{"formula": "SnTaSe4", "sg": "C2/m", "case": "2D sheet, N = 2 layers", "xc": "TASK", "remark": "doubtful", "work function [eV]": 5.2}
{"formula": "alpha-Ta", "case": "substitutional Y, 1 in every 32 substituted", "xc": "rev-vdW-DF2", "density of states within about 0.4 eV of the Fermi level [states/eV per atom]": 1.326}
{"formula": "BiSc4Se3", "sg": "Pmmm", "case": "neutral Se interstitial, 32-site supercell", "xc": "r2SCAN+SOC", "density of states within about 0.4 eV of the Fermi level [states/eV per atom]": 0.513}
{"formula": "HgCdBeS3(11-20) surface", "sg": "P3m1", "case": "3.9 Å slab", "xc": "r²SCAN", "computed smallest direct gap [eV]": 2.600}
{"formula": "Sr4Ba2Te5S", "sg": "P-1", "xc": "MACE-MPA-0 (machine-learned potential)", "transverse speed of sound in a polycrystal [km/s]": 2.142, "elastic Debye temperature [K]": 209.7}
{"formula": "CsC2N5(001) surface", "sg": "C2/c", "case": "15.0 Å slab", "xc": "PBEsol", "ionization potential [eV]": 6.5}
{"formula": "Al9PdAg5Ca6", "sg": "P-1", "case": "middle dopant–dopant configuration", "xc": "PBEsol", "density of states within about 0.4 eV of the Fermi level [states/eV per atom]": 0.476}
{"formula": "ordered LiTa0.5Nb0.5O3", "sg": "P4mm", "case": "substitutional Mo on the Nb site, 1 in every 4 substituted", "xc": "HSE06", "computed gap between filled and empty levels [eV]": 1.751, "net spin moment of the cell [μB]": 1, "largest spin moment on one atom [μB]": 0.480}